First-principles data

[HSE06 hybrid DFT] CuMn3Br8 (space group C2/m): computed layer band gap = 1.48 eV